DFT results

We ran LDA on r2SCAN+rVV10 geometries on a free-standing (011) slab of polar orthorhombic (Pca21) Hf0.5Zr0.5O2 with 16 cation layers (polarization along the c axis, alternating Hf/Zr layers, bare surfaces) (remark: not checked against measurements) and found that its bulk energy difference ΔE, parent phase minus monoclinic (P21/c) phase is 43.3 meV per cation.